DFT results

r2SCAN meta-GGA gives double perovskite NbLaCa2O6 (+1% [001] uniaxial strain, lateral dimensions fixed) a CBM effective mass of 1.17 m_e.

PET-OMat-S (machine-learned potential) gives tetragonal Zn3Pd12Cr [No. 123] a K0 of 132 GPa.

DFT (PBEsol) gives tetragonal Sn4AgCo15 [No. 123] a magnetic moment per atom of 0.91 μ_B/atom.

evGW0@PBEsol gives trigonal Sn4HfS7Se3 [No. 156] a calculated Eg of 1.46 eV.

GFN1-xTB (tight binding) gives monoclinic ordered Sn0.2Ge0.2Si0.6 [No. 12] a ΘD (elastic) of 344.9 K.

DFT-LDA gives orthorhombic CuPd3Mg4 [No. 47] an electronic density of states near the Fermi level (within about 0.4 eV) of 0.350 states/eV per atom.

HSE06 hybrid DFT gives cubic TiLaO3 [No. 221] a calculated Eg of 0.00 eV. In the lab, TiLaO3 (orthorhombic perovskite, Pbnm, Pnma) shows a band gap of 0.2 eV.

HSE06+D3(BJ) predicts that monoclinic Sn4TiS8Se2 [No. 12] has a calculated lowest direct band-gap energy E_dir of 1.474 eV.

r2SCAN+SOC predicts that tetragonal InPd2Hf [No. 123] (+0.8% (001) biaxial strain) has a volume of 18.2 Å^3/atom.

SevenNet-l3i5 (machine-learned potential) gives monoclinic Sn2Pt3NiLa4 [No. 8] (remark: doubtful: it relaxed to a cell whose proportions differ from the given one's by over 8%) a volume of 24.8 Å^3/atom.

TPSS gives a sheet of Ge2Bi2Se5 (-0.5% biaxial strain in its plane) an electron affinity χ of 4.81 eV.

r2SCAN meta-GGA predicts that rhombohedral CuCo3TiTa [No. 160] (+2.4% axial strain in the [0001] direction) has a volume of 12.5 Å^3/atom.

GLLB-SC predicts that calcium ferrite-type Al2CaO4 [No. 62] has a harmonic average of the effective mass of holes over crystal directions of 1.528 m_e.

HSE06+D3 gives monoclinic C8H2Cl4O4 [No. 12] (at p = 4.5 GPa) a calculated Eg of 4.29 eV.

WC predicts that tetragonal ordered Mo0.5W0.5Se3 [No. 99] (remark: doubtful: it includes the strain energy of another functional's geometry) has a formation energy of 0.19 eV/atom.

Stillinger-Weber (force field) predicts that Cd3HgTe4 [Pc] has a total energy with respect to the I-42m-ordered phase of 0.006 meV atom⁻¹.